DFT-PBEsol predicts that a (110)-oriented orthorhombic W₂CoNi surface [No. 47] (8.6 Å film) has a density of states within about 0.2 eV of the Fermi energy of 0.985 states/eV per atom. HSE06@PBE gives a freestanding sheet of monoclinic ordered Hf₀.₅Zr₀.₅S₂ [No. 12] (2 layers) an ionization potential of 6.88 eV. DFT (LDA) gives a (100)-oriented tetragonal Ti₂Mo₂CN surface [No. 119] (4.2 Å film) a density of states within about 0.2 eV of the Fermi energy of 0.814 states/eV per atom. DFT-PBEsol gives HfZrTiN3 [Imm2] a lattice parameter a of 3.135 angstrom, a lattice constant b of 4.442 angstrom, a lattice constant c of 9.396 angstrom, a ρ_calc of 9.126 g cm⁻³, an average nearest-neighbor distance ⟨dNN⟩ of 2.188 angstrom and a shortest nearest-neighbor distance of 2.177 angstrom. DFT (LDA) predicts that a (100)-oriented monoclinic Co₂Al₅ surface [No. 12] (11.1 Å film) has an average nearest-neighbor distance ⟨dNN⟩ of 2.412 angstrom, a separation of the film's two opposite outermost atomic planes of 10.23 angstrom and a shortest nearest-neighbor distance of 2.391 angstrom. GFN1-xTB (tight binding) predicts that SnCSi10 [Pm] has an average volume per atom of 20.3 Å³ per atom. DFT (LDA) predicts that a freestanding sheet of trigonal ordered In₀.₅Ga₀.₅S [No. 164] (2 layers) has a theoretical band-gap energy of 1.38 eV. BLYP gives rock salt NiH a ⟨vF⟩ of 3.860 10⁵ m/s.